We ran r²SCAN with spin–orbit coupling on holes in YO(NO₃) (yttrium oxynitrate) (Pcca) and found that its Seebeck coefficient at 900 K and a carrier concentration of 1e+18 cm⁻³ is 834 μV K⁻¹, its Seebeck coefficient at 900 K and a carrier concentration of 1e+19 cm⁻³ is 636 μV K⁻¹, its Seebeck coefficient at 900 K and a carrier concentration of 1e+20 cm⁻³ is 437 μV K⁻¹ and its Seebeck coefficient at 900 K and a carrier concentration of 1e+21 cm⁻³ is 236 μV K⁻¹.

When YBiO2S (P3m1) is calculated with r2SCAN, the piezoelectric stress coefficient e_33 maximized over crystal orientation is 1.27 C/m², the highest longitudinal piezoelectric charge constant d is 9.2 pC/N, the largest shear component of the piezoelectric strain tensor is 16.6 pC/N, the abs(d_h) is 5.2 pC/N, the piezoelectric voltage constant g_33 maximized over crystal orientation is 35.1 mV m/N and the highest thickness coupling coefficient k_t² is 3.3 %.

We ran r2SCAN on Sr₃Zn₂P₄ (C2/m) (evaluated at temperature T = 300 K) and found that its cubic anharmonicity of the forces at classical thermal amplitudes as a percentage of the harmonic term is 21, its percent of heat-carrying phonon scattering due to four-phonon processes is 5 and its percentage contribution of tunneling to thermal conductivity is 4.

We ran r²SCAN+rVV10 on Sr₂ZnP₂ (Ibam) and found that its P rms displacement from equilibrium along a, ⟨u_a²⟩^(1/2), at 298 K is 0.100 Å, its rms vibrational amplitude of P in the b direction at 298 K is 0.093 Å and its u_rms of P along c at 298 K is 0.091 Å.

We ran r²SCAN with spin–orbit coupling on BaSeS₂ (P4̄2₁m) and found that its intrinsic carrier concentration at 900 K is 1.1e+16 cm^-3.

When SrMn₂Sb₂ (P3̄m1) is calculated with r²SCAN+rVV10, the vibrational free energy at 50 K is 23 meV atom⁻¹, the vibrational free energy at 100 K is 17 meV atom⁻¹, the vibrational free energy at 200 K is -7 meV atom⁻¹, the vibrational free energy at 298 K is -43 meV atom⁻¹, the vibrational free energy at 600 K is -198 meV atom⁻¹ and the vibrational free energy at 1000 K is -463 meV atom⁻¹.

We ran r²SCAN+rVV10 on Pb2Cu3O2(NO3)2(SeO3)2 (Cmc21) and found that its first moment of the normalized lead partial phonon density of states is 79 cm-1, its first moment of the normalized copper partial phonon density of states is 215 cm-1, its first moment of the normalized nitrogen partial phonon density of states is 917 cm-1, its first moment of the normalized selenium partial phonon density of states is 266 cm-1 and its first moment of the normalized oxygen partial phonon density of states is 446 cm-1.

We ran r2SCAN on SrGaAsO (P63mc) (remark: signs depend on the cell's orientation) and found that its piezoelectric matrix element d15 (strain-charge form) is 12.7 pC/N, its piezoelectric matrix element d31 (strain-charge form) is 1.9 pC/N and its piezoelectric matrix element d33 (strain-charge form) is -0.8 pC/N.